{"formula": "Hf4SbC2As", "sg": "P-6m2", "xc": "r²SCAN", "resistivity from phonons at 300 K (in the basal plane) [μΩ cm]": 42.67, "resistivity from phonons at 300 K (along c) [μΩ cm]": 215.2, "electron-phonon coupling constant λ": 0.863, "electrons' mean free path at 300 K [nm]": 2.963}
{"formula": "In6ZrLi", "sg": "P4/mmm", "xc": "r²SCAN", "resistivity from phonons at 300 K (in the basal plane) [μΩ cm]": 29.20, "resistivity from phonons at 300 K (along c) [μΩ cm]": 22.54, "electron-phonon coupling constant λ": 0.492, "electrons' mean free path at 300 K [nm]": 6.800}